Computed values

- NiGeTeO$_6$ [P4$_2$nm]: DFT-r2SCAN bulk modulus B$_0$ 213 GPa
- BaCu$_2$Ga [R$\bar{3}$m], (10$\bar{1}$4) slab: r2SCAN+rVV10 work function φ 2.8 eV
- Bi$_2$(SeO$_3$)$_2$(SeO$_4$) [C2/c], (110) slab: r2SCAN+rVV10 ionization potential (semilocal DFT) 7.32 eV, electron affinity at the semilocal level 3.30 eV
- Rb$_2$CeTe$_3$O$_{12}$ [R$\bar{3}$m]: DFT-r2SCAN bulk modulus B$_0$ 92 GPa